DFT results

crystal  space group  system  method  result  experimental value
zinc monoselenide  P4/nmm  no spin  r2SCAN+rVV10  ΔH_f -0.64 eV atom⁻¹  ZnSe (α, F-43m): formation enthalpy = -170.5 kJ/mol, or -0.8836 eV/atom (298.15 K, third-law evaluation, transpiration vapour pressure)
BeMgSi  F-43m  (100) facet  r2SCAN  surface energy σ 1.26 J/m²  -
Mn8Si  P1  -  r2SCAN  largest atom-resolved magnetic moment 3.42 μ_B; spontaneous magnetization 0.00 T; magnitude of the spin polarization at the Fermi level 0.00 %  -
AlCuLa2O6  P21/c  -  r2SCAN+U  bulk modulus 140 GPa  -
CoNaNiO6V  C2  start: HSE06  DFT (HSE06)  E_g (HSE06 starting point for G₀W₀) 2.08 eV  -
FeRuPd2  I4/mmm  -  r2SCAN  average volume per atom 14.3 Å³ per atom  -
Cd3Na2S6  P-4m2  -  r2SCAN+rVV10  calculated band gap 0.26 eV  -
In2SnTe  R3m  (0001) surface  r2SCAN+rVV10  surface energy σ 0.38 J/m²  -
O2SZn3  Pmc21  -  r2SCAN+rVV10  net magnetization 0.00 μ_B/atom  -
CaIO6Sc  P-31c  -  diffusion Monte Carlo on cohesion (with LDA's fixed nodes)  DMC atomization energy per atom 4.66 eV atom⁻¹  -
Sn2Sr  R-3m  -  r2SCAN+rVV10  ΔH_f -0.62 eV atom⁻¹  -
CrMoO3  P2/c  -  r2SCAN+U  average volume per atom 10.8 Å³ per atom  -